1. Ir2Cd3 [P-3m1], using the Ir2In3 cell parameters: DFT (r2SCAN) electronic density of states near the Fermi level (within about 0.2 eV) 0.650 states/eV per atom
2. BaRh2Sn [R-3m], -0.75% uniaxial strain along [0001]: hybrid DFT (HSE06) electronic density of states near the Fermi level (within about 0.2 eV) 0.392 states/eV per atom, mean Fermi speed 6.141 10⁵ m/s, strain energy per atom 0.266 meV per atom, uniaxial stress σ (positive in tension) -0.591 GPa
3. Zr4W [I4/m]: vdW-DF3-opt1 electronic density of states near the Fermi level (within about 0.2 eV) 1.253 states/eV per atom
4. Nb2P3 [P-6m2]: hybrid DFT (HSE06) electronic density of states near the Fermi level (within about 0.2 eV) 0.523 states/eV per atom
5. Hf2Mo2C3N [Pmmm]: DFT (r2SCAN) electronic density of states near the Fermi level (within about 0.2 eV) 0.282 states/eV per atom
6. MgY3N [Pm-3m], -1.5% (001) biaxial strain: DFT (r2SCAN) (remark: doubtful: the average over energy may be far from the value at the Fermi level itself, and can even change the other way) electronic density of states near the Fermi level (within about 0.2 eV) 0.951 states/eV per atom
7. K2AlF6 [P-3m1]: BEEF-vdW electronic density of states near the Fermi level (within about 0.2 eV) 1.558 states/eV per atom
8. LuMo5 [P4/mmm], [100] axis strained uniaxially by -0.5%: hybrid DFT (HSE06) electronic density of states near the Fermi level (within about 0.2 eV) 0.621 states/eV per atom, strain energy per atom 0.419 meV per atom, uniaxial stress σ (positive in tension) -1.570 GPa
9. FeIr2Al3 [P4/mmm]: BLYP electronic density of states near the Fermi level (within about 0.2 eV) 0.487 states/eV per atom, maximum atom-resolved spin moment 0.003 μ_B
10. MoV2S6 [R-3]: r²SCAN+rVV10 electronic density of states near the Fermi level (within about 0.2 eV) 0.561 states/eV per atom, G_Hill 35.19 GPa, Hill Young's modulus EH 85.35 GPa, elastic modulus C11 185.8 GPa, elastic modulus C12 24.51 GPa, elastic modulus C13 20.41 GPa
11. Sc3Ru3BP2 [P-62m]: r²SCAN+SOC electronic density of states near the Fermi level (within about 0.2 eV) 0.190 states/eV per atom
12. Ca2Rh3Pd [R-3m], using the Ca2Rh3Ni cell parameters: vdW-DF-cx electronic density of states near the Fermi level (within about 0.2 eV) 0.749 states/eV per atom